First-principles data

Calculations on Ta₂Ba₂O₇ (No. 74) with r2SCAN shifted to the HSE06 gap yield a direct absorption edge (α = 1 μm⁻¹) of 5.04 eV, a calculated onset–gap separation (E_onset − E_gap) of 0.53 eV, a direct absorption edge (α = 10 μm⁻¹) of 5.45 eV, a direct optical absorption coefficient α at λ = 589 nm of 0.00 per μm and a photovoltaic efficiency limit of a 0.5 μm film from direct optical transitions of 0.0 %.

Calculations on CsLiLa2O4 (Cmcm) with r2SCAN shifted to the HSE06 gap yield a direct absorption edge (α = 1 μm⁻¹) of 4.97 eV, a calculated onset–gap separation (E_onset − E_gap) of 0.39 eV, a direct absorption edge (α = 10 μm⁻¹) of 5.50 eV, a direct optical absorption coefficient α at λ = 589 nm of 0.00 per μm and a photovoltaic efficiency limit of a 0.5 μm film from direct optical transitions of 0.0 %.

With r2SCAN+rVV10 shifted to the HSE06 gap, we obtain for C₂₅H₃₅NO₄ (No. 1) a direct absorption edge (α = 1 μm⁻¹) of 4.54 eV, a calculated onset–gap separation (E_onset − E_gap) of 0.00 eV, a direct absorption edge (α = 10 μm⁻¹) of 4.54 eV, a direct optical absorption coefficient α at λ = 589 nm of 0.00 per μm and a photovoltaic efficiency limit of a 0.5 μm film from direct optical transitions of 0.0 %.

With r2SCAN+rVV10 shifted to the HSE06 gap, we obtain for Rb4AuHBr2 (P2/m) a direct absorption edge (α = 1 μm⁻¹) of 3.63 eV, a calculated onset–gap separation (E_onset − E_gap) of 0.17 eV, a direct absorption edge (α = 10 μm⁻¹) of 4.18 eV, a direct optical absorption coefficient α at λ = 589 nm of 0.00 per μm and a photovoltaic efficiency limit of a 0.5 μm film from direct optical transitions of 0.9 %.

Calculations on MnTl₂LiBr₅ (No. 36) with r2SCAN+U+rVV10 shifted to the HSE06 gap yield a direct absorption edge (α = 1 μm⁻¹) of 3.82 eV, a calculated onset–gap separation (E_onset − E_gap) of 0.50 eV, a direct absorption edge (α = 10 μm⁻¹) of 4.45 eV, a direct optical absorption coefficient α at λ = 589 nm of 0.00 per μm and a photovoltaic efficiency limit of a 0.5 μm film from direct optical transitions of 0.3 %.

Calculations on CuCaBaF₆ (No. 74) with r2SCAN shifted to the HSE06 gap yield a direct absorption edge (α = 1 μm⁻¹) of 4.79 eV, a calculated onset–gap separation (E_onset − E_gap) of 0.06 eV, a direct absorption edge (α = 10 μm⁻¹) of 6.14 eV, a direct optical absorption coefficient α at λ = 589 nm of 0.00 per μm and a photovoltaic efficiency limit of a 0.5 μm film from direct optical transitions of 0.0 %.

With r2SCAN+rVV10 shifted to the HSE06 gap, we obtain for Rb3CaPb2Cl9 (P-3m1) a direct absorption edge (α = 1 μm⁻¹) of 4.31 eV, a calculated onset–gap separation (E_onset − E_gap) of 0.09 eV, a direct absorption edge (α = 10 μm⁻¹) of 4.53 eV, a direct optical absorption coefficient α at λ = 589 nm of 0.00 per μm and a photovoltaic efficiency limit of a 0.5 μm film from direct optical transitions of 0.0 %.

Calculations on K₃AcB₂O₆ (No. 164) with r2SCAN shifted to the HSE06 gap yield a direct absorption edge (α = 1 μm⁻¹) of 5.77 eV, a calculated onset–gap separation (E_onset − E_gap) of 1.38 eV, a direct absorption edge (α = 10 μm⁻¹) of 7.02 eV, a direct optical absorption coefficient α at λ = 589 nm of 0.00 per μm and a photovoltaic efficiency limit of a 0.5 μm film from direct optical transitions of 0.0 %.

Calculations on BiPbO₂Br (No. 63) with r2SCAN shifted to the HSE06 gap yield a direct absorption edge (α = 1 μm⁻¹) of 3.34 eV, a calculated onset–gap separation (E_onset − E_gap) of 0.47 eV, a direct absorption edge (α = 10 μm⁻¹) of 4.26 eV, a direct optical absorption coefficient α at λ = 589 nm of 0.00 per μm and a photovoltaic efficiency limit of a 0.5 μm film from direct optical transitions of 1.8 %.

Calculations on Ti₃Bi₂La₂O₁₂ (No. 42) with r2SCAN shifted to the HSE06 gap yield a direct absorption edge (α = 1 μm⁻¹) of 4.08 eV, a calculated onset–gap separation (E_onset − E_gap) of 0.60 eV, a direct absorption edge (α = 10 μm⁻¹) of 4.70 eV, a direct optical absorption coefficient α at λ = 589 nm of 0.00 per μm and a photovoltaic efficiency limit of a 0.5 μm film from direct optical transitions of 0.1 %.

With r2SCAN shifted to the HSE06 gap, we obtain for MoMgCa₂N₄ (No. 31) a direct absorption edge (α = 1 μm⁻¹) of 3.76 eV, a calculated onset–gap separation (E_onset − E_gap) of 0.17 eV, a direct absorption edge (α = 10 μm⁻¹) of 4.18 eV, a direct optical absorption coefficient α at λ = 589 nm of 0.00 per μm and a photovoltaic efficiency limit of a 0.5 μm film from direct optical transitions of 0.4 %.

Calculations on Ti₂Zr₃Pb₅O₁₅ (No. 35) with r2SCAN shifted to the HSE06 gap yield a direct absorption edge (α = 1 μm⁻¹) of 4.21 eV, a calculated onset–gap separation (E_onset − E_gap) of 0.84 eV, a direct absorption edge (α = 10 μm⁻¹) of 4.55 eV, a direct optical absorption coefficient α at λ = 589 nm of 0.00 per μm and a photovoltaic efficiency limit of a 0.5 μm film from direct optical transitions of 0.0 %.

With r2SCAN+rVV10 shifted to the HSE06 gap, we obtain for Cu₃O₂Cl₂ (No. 2) a direct absorption edge (α = 1 μm⁻¹) of 2.91 eV, a calculated onset–gap separation (E_onset − E_gap) of 0.26 eV, a direct absorption edge (α = 10 μm⁻¹) of 3.21 eV, a direct optical absorption coefficient α at λ = 589 nm of 0.00 per μm and a photovoltaic efficiency limit of a 0.5 μm film from direct optical transitions of 5.2 %.

With r2SCAN+rVV10 shifted to the HSE06 gap, we obtain for Ge2O3(SO4) (Pmn21) a direct absorption edge (α = 1 μm⁻¹) of 5.83 eV, a calculated onset–gap separation (E_onset − E_gap) of 0.38 eV, a direct absorption edge (α = 10 μm⁻¹) of 6.84 eV, a direct optical absorption coefficient α at λ = 589 nm of 0.00 per μm and a photovoltaic efficiency limit of a 0.5 μm film from direct optical transitions of 0.0 %.

With r2SCAN+U shifted to the HSE06 gap, we obtain for ScCeNa₂Cl₈ (No. 10) a direct absorption edge (α = 1 μm⁻¹) of 5.72 eV, a calculated onset–gap separation (E_onset − E_gap) of 1.54 eV, a direct absorption edge (α = 10 μm⁻¹) of 6.61 eV, a direct optical absorption coefficient α at λ = 589 nm of 0.00 per μm and a photovoltaic efficiency limit of a 0.5 μm film from direct optical transitions of 0.0 %.

With r2SCAN+rVV10 shifted to the HSE06 gap, we obtain for C₁₁H₁₆N₂O₂SiW (No. 2) a direct absorption edge (α = 1 μm⁻¹) of 3.10 eV, a calculated onset–gap separation (E_onset − E_gap) of 0.03 eV, a direct absorption edge (α = 10 μm⁻¹) of 3.23 eV, a direct optical absorption coefficient α at λ = 589 nm of 0.00 per μm and a photovoltaic efficiency limit of a 0.5 μm film from direct optical transitions of 3.4 %.

Calculations on SnIn₂MgBr₆ (No. 146) with r2SCAN+rVV10 shifted to the HSE06 gap yield a direct absorption edge (α = 1 μm⁻¹) of 3.44 eV, a calculated onset–gap separation (E_onset − E_gap) of 0.09 eV, a direct absorption edge (α = 10 μm⁻¹) of 3.66 eV, a direct optical absorption coefficient α at λ = 589 nm of 0.00 per μm and a photovoltaic efficiency limit of a 0.5 μm film from direct optical transitions of 1.5 %.

Calculations on AuLi₂NaO₂ (No. 58) with r2SCAN shifted to the HSE06 gap with spin–orbit coupling yield a direct absorption edge (α = 1 μm⁻¹) of 3.85 eV, a calculated onset–gap separation (E_onset − E_gap) of 0.36 eV, a direct absorption edge (α = 10 μm⁻¹) of 4.02 eV, a direct optical absorption coefficient α at λ = 589 nm of 0.00 per μm and a photovoltaic efficiency limit of a 0.5 μm film from direct optical transitions of 0.2 %.

Calculations on MgTe (No. 63) with r2SCAN+rVV10 shifted to the HSE06 gap yield a direct absorption edge (α = 1 μm⁻¹) of 3.49 eV, a calculated onset–gap separation (E_onset − E_gap) of 0.30 eV, a direct absorption edge (α = 10 μm⁻¹) of 4.14 eV, a direct optical absorption coefficient α at λ = 589 nm of 0.00 per μm and a photovoltaic efficiency limit of a 0.5 μm film from direct optical transitions of 1.2 %.

Calculations on BaVWO6 (C2) with r2SCAN+U shifted to the HSE06 gap yield a direct absorption edge (α = 1 μm⁻¹) of 2.94 eV, a calculated onset–gap separation (E_onset − E_gap) of 0.08 eV, a direct absorption edge (α = 10 μm⁻¹) of 3.01 eV, a direct optical absorption coefficient α at λ = 589 nm of 0.00 per μm and a photovoltaic efficiency limit of a 0.5 μm film from direct optical transitions of 4.1 %.

With r2SCAN+U shifted to the HSE06 gap, we obtain for Sr3LuCrO6 (R-3c) a direct absorption edge (α = 1 μm⁻¹) of 4.82 eV, a calculated onset–gap separation (E_onset − E_gap) of 0.02 eV, a direct absorption edge (α = 10 μm⁻¹) of 4.91 eV, a direct optical absorption coefficient α at λ = 589 nm of 0.00 per μm and a photovoltaic efficiency limit of a 0.5 μm film from direct optical transitions of 0.0 %.

With r2SCAN shifted to the HSE06 gap, we obtain for Mg₂SrN₂ (No. 164) a direct absorption edge (α = 1 μm⁻¹) of 2.94 eV, a calculated onset–gap separation (E_onset − E_gap) of 0.02 eV, a direct absorption edge (α = 10 μm⁻¹) of 3.55 eV, a direct optical absorption coefficient α at λ = 589 nm of 0.00 per μm and a photovoltaic efficiency limit of a 0.5 μm film from direct optical transitions of 5.3 %.

With r2SCAN shifted to the HSE06 gap, we obtain for Fe₂Ba₂OS₂F₂ (No. 139) a direct absorption edge (α = 1 μm⁻¹) of 3.35 eV, a calculated onset–gap separation (E_onset − E_gap) of 0.16 eV, a direct absorption edge (α = 10 μm⁻¹) of 3.40 eV, a direct optical absorption coefficient α at λ = 589 nm of 0.00 per μm and a photovoltaic efficiency limit of a 0.5 μm film from direct optical transitions of 1.5 %.

With r2SCAN+rVV10 shifted to the HSE06 gap, we obtain for C₅H₆N₂O₂S (No. 2) a direct absorption edge (α = 1 μm⁻¹) of 4.91 eV, a calculated onset–gap separation (E_onset − E_gap) of 0.02 eV, a direct absorption edge (α = 10 μm⁻¹) of 5.06 eV, a direct optical absorption coefficient α at λ = 589 nm of 0.00 per μm and a photovoltaic efficiency limit of a 0.5 μm film from direct optical transitions of 0.0 %.